Simulation summary

At the DFT-HSE06 level, a Ga-on-Zn substitution (site 3 of 3) in MgZnO$_2$ [P3m1, no. 156] (x_Ga = 16.7%) shows a calculated widest gap near the Fermi level of 0.323 eV and a calculated gap between filled and empty levels of 0.000 eV. As measured, Mg0.5Zn0.5O (alloy) has a band gap of 4.5 eV (film). According to PBEsol0, a N-on-S substitution in Li$_4$SSe [R$\bar{3}$m, no. 166] (1-in-4 replacement) has a calculated widest gap near the Fermi level of 1.979 eV, a calculated gap between filled and empty levels of 1.587 eV, a net spin moment of the cell of 1 μB and a largest spin moment on one atom of 0.552 μB. At the r2SCAN+D3(BJ) level, MgCd$_3$Zn$_2$S$_6$ [P3m1, no. 156] shows a calculated widest gap near the Fermi level of 1.809 eV and a calculated gap between filled and empty levels of 1.809 eV. According to optB88-vdW, an Au-on-Ge substitution in GST124 [R3m, no. 160] (1-in-4 replacement) has a calculated widest gap near the Fermi level of 0.259 eV and a calculated gap between filled and empty levels of 0.000 eV. At the DFT-HSE06 level, Bi substituting for Te (next to 4 Cd) in MgCd2SeTe2 [P3m1] (1 in 8) (remark: doubtful: a missing or small moment may come from starting with too little spin, or none) shows a calculated widest gap near the Fermi level of 0.913 eV, a calculated gap between filled and empty levels of 0.000 eV, a net spin moment of the cell of 0.000 μB and a largest spin moment on one atom of 0.000 μB. According to PBE+D3(BJ), InGa$_3$TeSe$_3$ [P3m1, no. 156] (-2.4% biaxial strain in the (0001) plane, indexed on the ordered cell) has a calculated widest gap near the Fermi level of 0.755 eV and a calculated gap between filled and empty levels of 0.755 eV. At the r2SCAN0 level, HfZr$_2$TiO$_8$ [P$\bar{4}$2m, no. 111] shows a calculated widest gap near the Fermi level of 6.179 eV and a calculated gap between filled and empty levels of 6.179 eV. At the HSE06@PBE level, a Te-on-Se substitution (site 3 of 4) in MgZn$_4$SSe$_4$ [Cm, no. 8] (1-in-12 replacement) shows a calculated widest gap near the Fermi level of 2.096 eV and a calculated gap between filled and empty levels of 2.096 eV.